binary-encounter-Bethe (BEB) theory on G0W0 levels//ωB97X-D3(BJ) predicts that gaseous Ru(Me-amd)2(CO) (name: carbonylbis(N,N'-dimethylacetamidinato)ruthenium) (remark: not checked against measurements) has a total electron-impact ionization cross section at 8 eV of 0.482 Å², a total electron-impact ionization cross section at 10 eV of 2.15 Å², a total electron-impact ionization cross section at 12 eV of 4.34 Å², a total electron-impact ionization cross section at 15 eV of 8.52 Å², a total electron-impact ionization cross section at 20 eV of 17.7 Å² and a total electron-impact ionization cross section at 30 eV of 30.7 Å². harmonic transition-state theory on RPBE//rev-vdW-DF2 predicts that SiCl3CH3(a) → CH3(a) + SiCl3(a) at the Si-terminated Mo5Si3(110) surface (remark: a lower path, on which other bonds change too, may exist; only an estimate, as no saddle converged; the reactant is unbound in this method, so this means little) has a log10 of the forward rate constant in s⁻¹ (200 °C) of -7.3, a log10 of the forward rate constant in s⁻¹ (300 °C) of -3.9 and a log10 of the forward rate constant in s⁻¹ (400 °C) of -1.5. ωB97M-V//ωB97X-D3(BJ) gives the ligand redistribution SnCl2(g) + AlI3(g) → SnClI(g) + AlClI2(g) (remark: not checked against measurements) a reaction enthalpy at 298 K of -22.2 kJ/mol, a Gibbs energy of reaction at 100 °C and 1 bar of -28.5 kJ/mol, a Gibbs energy of reaction at 200 °C and 1 bar of -30.4 kJ/mol, a Gibbs energy of reaction at 300 °C and 1 bar of -32.2 kJ/mol and a Gibbs energy of reaction at 400 °C and 1 bar of -34.1 kJ/mol. rev-vdW-DF2 predicts that solid Ta2(C3H9NSi)2(NMe2)6 (C3H9NSi has SMILES C[Si](C)(C)[N-2]) (molecular crystal, SG P-1, 6 f.u./primitive cell) has a density of 1.721 g/cm³. rev-vdW-DF2 gives CH3C(O)CC(CH3)O on the Al/Rh-terminated (110) surface of RhAl at an initial O coverage of 5.9 atoms nm⁻² (1.01 nm² of surface per periodic cell) (remark: this method missed its lab check on clean surfaces; the surface itself rearranges) a formation energy (against CH4(g), H2O(g) and H2(g)) of 4.42 eV and a change in adsorption energy from the clean surface (positive if weaker) of 0.09 eV. LAK on r2SCAN geometries predicts that a Zn atom (bonded to 4 O; to 5 O without the defect; 2.61 Å from the defect) at an O vacancy (charge 0; the missing O was bonded to 1 Ga and 3 Zn; nearest metals Zn at 1.5 Å, Ga at 2.2 Å, Zn at 2.4 Å, Zn at 2.6 Å and Ga at 3.1 Å) in amorphous In-Ga-Zn-O (In:Ga:Zn = 1:3:6) (remark: such values missed their lab check; a learned potential made the glass; it may ionize in a larger cell) has a quadrupole coupling C_Q of ⁶⁷Zn of 30.4 MHz. r2SCAN on HSE06 geometries gives Si on Zr's site next to Ta on Zr's site in monoclinic ZrO2 (P21/c) (charge 0, spin 1/2, about C1 symmetry) (remark: this charge is never the stable one) a net spin on all the O atoms of 0.33 electrons, a net spin on all the Si atoms of 0.61 electrons, a net spin on all the Ta atoms of 0.01 electrons and a net spin on all the Zr atoms of 0.05 electrons. PBEsol on rescaled r2SCAN geometries predicts that an extra H atom in amorphous W64B20N16 (in one cell, at the highest saddle of the easiest endless path, with nearby atoms W 1.79, W 1.81, W 1.83 Å away, without zero-point energy) (remark: not checked against measurements; for H in metallic glasses such barriers are mostly above the measured ones; a learned potential made the glass) has an activation energy of permeation (per atom, from H2 gas) of 0.60 eV and an activation energy of diffusion of 0.77 eV. DD-r2SCAN predicts that a V_Ga-Zn_Ga pair in GaN (total magnetization (μB): 3 for q = -1, 2 for q = -2) (remark: the spin is unsure; the pair isn't bound at some charges; the carrier moves to other atoms on the way, and a lower barrier may exist; such barriers missed their lab check, and real ones can be far lower) has a Marcus capture barrier (hole capture at charge -2) of 0.84 eV. r2SCAN+rVV10 gives a single Zr atom adsorbed on Al(110) (remark: the adatom is metastable, as it's lower once it enters or rearranges the surface) a distance to the nearest Al atom (at its lowest site) of 2.74 Å, a height above the clean surface's outermost atom (at its lowest site) of 1.44 Å, a Bader charge (at its lowest site) of 0.58 e and a magnitude of its Hirshfeld spin moment (at its lowest site) of 0.00 μB. hybrid DFT (HSE06) gives Au_B in cubic BN a highest stable charge of 1 e and a lowest stable charge of -2 e. LAK on r2SCAN geometries predicts that an O atom (bonded to 3 Ga; to 1 In and 2 Ga without the defect; 1.63 Å from the defect) at an O vacancy (charge +2; the missing O was bonded to 3 Ga; nearest metals Ga at 1.7 Å, Ga at 2.3 Å, Ga at 2.3 Å, Ga at 3.4 Å and Ga at 3.6 Å) in amorphous In-Ga-Zn oxide (In:Ga:Zn = 1:4:1) (remark: such values missed their lab check; a learned potential made the glass) has a quadrupole coupling C_Q of ¹⁷O of 5.77 MHz. r2SCAN+rVV10//rev-vdW-DF2 predicts that the reaction Mo(N(CH3)2)4* → Mo(N(CH3)2)3* + N(CH3)2* on Mo(321) precovered with 3.0 N(CH3)2 per nm² (1.67 nm² of surface per periodic cell) (remark: the same calculation in rev-vdW-DF2 missed its lab check on clean surfaces' barriers) has an activation barrier from the adsorbed reactant of 0.26 eV and an energy of the transition state relative to the gas-phase reactant of -2.24 eV. r2SCAN+rVV10 gives the reaction Hf-O + NH3 → Hf-NH2 + H-O of one molecule with one Hf-O bond in HfAl2O5 with an amorphous structure (at one 3.89 Å bond picked for a low transition state, with the attacked Hf bonded to 6 O, and the leaving O to 1 Al and 2 Hf at angles of 64°, 67° and 134° to the bond, at the transition state) (remark: a learned potential made the glass; other bonds change too; the attacked bond doesn't fully break; a higher saddle may lie on the way) an imaginary wavenumber with the rest of the glass held still of 650 cm-1, a distance from the attacked Hf to the leaving O of 3.83 Å, a distance from the attacked Hf to the molecule's N of 2.37 Å, a distance from the molecule's N to the transferred H of 1.28 Å and a distance from the leaving O to the transferred H of 1.21 Å. ωB97M-V/SMD//B3LYP-D4 gives the aqueous-phase oxidation of SiH2F-SiH3 (a model cluster for silicon) by ClO⁻ at the Si-Si bond (extra explicit H2O: 3, etchant: 1 mol/L, reaction type: multistep oxidation) (remark: this method missed its lab check; the change with temperature is unreliable; rough, as its top isn't a saddle; only the oxidant's O transfer was searched, and its Cl transfer may be much faster) a Gibbs energy barrier at 80 °C (largest rise from the reactants or any minimum reached first) of 50.9 kJ/mol and a log10 of the Eyring rate per bond in s⁻¹ (80 °C, 1 mol/L of etchant) of 5.3. DD-r2SCAN gives a F_i-Mg_Si pair in 4H-SiC (at the h site of Si, total magnetic moment 1 μ_B for q = -2 and 0 μ_B for q = -3) (remark: one charge is never the lowest (negative U); the pair isn't bound at some charges; such values missed their lab check) a vertical emission energy if radiative (electron capture at charge -2) of 0.44 eV, a vertical photoionization energy (electron release from charge -3) of 1.82 eV, a vertical emission energy if radiative (hole capture at charge -3) of 1.68 eV and a vertical photoionization energy (hole release from charge -2) of 3.06 eV. r2SCAN+rVV10 predicts that a loss peak (mostly the O-H stretch of hydrogen-bonded OH bonded to two Hf; the 3rd highest in wavenumber of 3 such) in the infrared difference spectrum (after less before, reacting groups only, field normal to the surface, 20 cm-1 line width) of the step O-H* + (O)2HfCl2* → (O)3HfCl* + HCl (earlier: HfCl4 binds at O-H and loses Cl as HCl, then the grafted group loses Cl as HCl to another O-H; one surface proton had also moved) on hydroxylated monoclinic HfO2(001), with 7.6 bridging OH per nm² (1.1 nm² cell) (remark: such values missed their lab check in r2SCAN+rVV10; the product may have lower forms) has a harmonic wavenumber of 3028 cm-1. HSE06 ΔSCF on r2SCAN+rVV10 geometries predicts that an O atom (in C5H5O3Ru; bonded to O and C; one of 2 alike) of the adsorbed product of the step O-Ru(C5H5)* + O3 → O-Ru(C5H5O3)* (earlier: RuCp2 binds at O-H and loses Cp as CpH) on α-cristobalite SiO2(101) surface with 4.9 single silanol groups per nm² (surface concentration Γ = 0.61 nm⁻²) (remark: its lab check passed, but had no case like this; the product may have lower forms) has a core-level O 1s binding energy (from the vacuum level of the adsorbate-free surface, calibrated to one measured line) of 539.30 eV and a core-level O 1s binding-energy shift (relative to the substrate's own line) of 1.35 eV. ωB97M(2) with measured sublimation enthalpies and rev-vdW-DF2's formation energy of the solid predicts that the reaction 9 Cu(acac)2(g) + 18 [Al(CH3)2Cl]2(g) → Cu9Al4(s) + 18 Al(acac)Cl2(g) + 14 Al(CH3)3(g) + 30 CH3(g) (acac: acetylacetonate) (remark: the same calculation in ωB97M-V missed its lab check) has a reaction enthalpy at 298 K of 28.74 eV. hybrid DFT (HSE06) gives wurtzite ZnO with Co on 33.3% of the cation sites (stress-free, one quasi-random Zn32Co16O48 cell) (remark: not checked against measurements; an electronic state is unsure) a lattice constant a of 3.255 Å and a lattice constant c of 5.218 Å. TASK predicts that N-vacancy defect near the interface between HfO2 and GaN(0001) (depth 3.5 Å in GaN, interface 2 = N-polar (000-1) GaN meeting HfO2, 4 Ga nearest neighbours) (remark: one site in one model; the same calculation in HSE06 missed its lab check) has an effective correlation energy U (charge +2) of -0.19 eV, an effective correlation energy U (charge +1) of 2.62 eV and an effective correlation energy U (charge 0) of -0.22 eV. RPBE ΔSCF on r2SCAN+rVV10 geometries predicts that a C atom (in C6H5CoO; bonded to O and Co, and to 2 Cu of the surface) of the adsorbed product of the step CoCp(CO)2 → Co(C5H5)(CO)* + CO* on bare Cu(100) (coverage 0.99 per nm²) (remark: its lab check passed, but had no case like this; the product may have lower forms) has a core-level C 1s binding energy (from the Fermi level, calibrated to one measured line) of 285.54 eV. hybrid DFT (HSE06) predicts that a Zn_Al-Zn_Al pair in AlN (charge 0, spin 1, about Cs symmetry, nucleus: Zn with 4 N at 1.94 to 2.30 Å, part of the defect, 1.98 Å from the atom with the most spin) (remark: sensitive to the k-mesh) has a quadrupole coupling eQVzz/h of ⁶⁷Zn of 59.2 MHz, a field-gradient asymmetry η of 0.22, a net spin on the atom (in its Voronoi cell) of 0.048 electrons, a net s spin on the atom (in its PAW sphere) of -0.013 electrons, a net p spin on the atom (in its PAW sphere) of 0.011 electrons and a net d spin on the atom (in its PAW sphere) of 0.049 electrons. PBE0-D3(BJ)//ωB97X-D3(BJ) predicts that the gas-phase protolysis SiI(CH3)2(N(CH3)2) + HI → SiI2(CH3)(N(CH3)2) + CH4 has a reaction enthalpy at 298 K of -79.9 kJ/mol.